* wolframite-type nickel(II) molybdate, Sb substituting for Mo, 1-in-4 replacement: HISS (remark: not the ground state) calculated HOMO-LUMO gap 1.911 eV, total spin moment per cell 7 μ_B, largest on-site spin moment 1.763 μ_B
* MgMnAu2, (110) film, about 9 Å thick, with Al for the outermost Mg: PBEsol+DMFT long-time d-shell moment in the paramagnet (maximum over sites) 3.916 μ_B, largest unscreened (instantaneous) d-shell local moment 3.981 μ_B
* Au3Cu5Sn8 [P3m1]: HSE06 density of states N(E) averaged over approximately EF ± 0.4 eV 0.289 states/eV per atom
* ordered Sc₀.₃₇₅In₀.₁₂₅Al₀.₅N [Cm], neutral In on the Sc site (site 3 of 3), periodic cell with 32 atoms: HSE06 calculated maximum gap around the Fermi energy 2.838 eV, calculated HOMO-LUMO gap 2.838 eV
* MnBa₂Te₃ [Pnma], Sb substituting for Te (site 3 of 3), 1-in-24 replacement: WC (remark: not the ground state) total spin moment per cell 39 μ_B, largest on-site spin moment 4.358 μ_B
* Zr6Co4AgAu [I4/mmm]: MACE-MPA-0 (machine-learned potential) GH 27.11 GPa, Hill Young's modulus EH 75.68 GPa, maximum zone-centre vibrational frequency of the computational cell 201.6 1/cm, energy of mixing ΔE_mix (reference states: Zr₃Co₂Au and Zr₃Co₂Ag, both in space group P4/mmm) -4.163 meV/atom, Poisson's ratio from the Hill-averaged bulk and shear moduli 0.396, longitudinal wave speed cL in a polycrystal 4.287 km/s
* PdRuAs [F4̄3m], (110) surface, 6.1-Å-thick slab: HSEsol+SOC (remark: doubtful: it includes the strain energy of another functional's geometry) E_surf 1.66 J m⁻²
* D019 Ir₃Mo, Nb substituting for Mo, 25% Nb-doped: r2SCAN density of states N(E) averaged over approximately EF ± 0.4 eV 0.543 states/eV per atom